We ran DFT-r2SCAN on CuAg7Cd4 in P-3m1 (remark: doubtful: it includes the strain energy of another functional's geometry) and found that its mixing enthalpy with respect to P63/mmc Cu₂Cd and P63/mmc Ag₂Cd is 5.500 meV per atom.